compound & symmetry & case & functional & remark & result \\
\hline
cubic Pr₃Pd₆Ga₂ & Im3̄m & - & r²SCAN & - & mean atomic volume 20.0 A^3/atom \\
ThS & Fm-3m & - & PBEsol, harmonic & - & minimum PBEsol ω_opt at Γ (< 0 if imaginary) 293 1/cm; highest Γ-point phonon frequency without LO-TO splitting (PBEsol) 293 1/cm; PBEsol-calculated frequency of the lowest-lying cell-doubling phonon (negative for an unstable mode) 71 1/cm; PBEsol minimum phonon frequency ω_min (negative if imaginary, otherwise set to 0) 0 1/cm; upper edge of the PBEsol phonon spectrum 318 1/cm; centroid of the PBEsol phonon density of states 194 1/cm \\
BaPtCd & P4/nmm & - & r2SCAN+rVV10 & - & formation energy per atom -0.64 eV per atom \\
orthorhombic Cs₂PdPt₂S₄ & Fmmm & - & r2SCAN+rVV10, harmonic & - & minimum optical phonon frequency at q = 0 (r2SCAN, imaginary given as negative) 55 1/cm; r2SCAN maximum zone-center phonon frequency without the nonanalytic correction 382 1/cm; lowest cell-doubling phonon frequency (r2SCAN, negative if imaginary) 18 1/cm; most negative vibrational frequency with the r2SCAN meta-GGA (0 if all frequencies are real) 0 1/cm; highest frequency in the r²SCAN phonon dispersion 382 1/cm; centre of gravity of the r²SCAN vibrational density of states 175 1/cm \\
WSe2, doped with 10^20.7 cm⁻³ Nb, grown at 1100 °C with anion share 0.92 & - & - & VASP (PBEsol with hybrid band edges) & - & log₁₀(p/cm⁻³) 20.70; acceptor binding energy 0.139 eV; chemical-potential supersaturation 0.0519 eV \\
cubic CaSn₃ & Pm3̄m & (110) surface plane & GGA-PBE & - & surface energy 0.51 J/m^2 \\
tetragonal Rb₆Sr₃P₄S₁₆ & I4̄c2 & - & r2SCAN+rVV10 & - & density ρ 2.96 g/cm3; formation energy ΔE_cp relative to the most competing phases 80 meV atom⁻¹; cohesive energy per atom 3.82 eV per atom \\
⅓ CN + ⅓ NC + ⅓ P on the C face of 3C-SiC(111) at −2.3% strain & - & - & GGA-PBEsol & counted from the hydrogen-terminated face & additional surface stress -4.82 N/m \\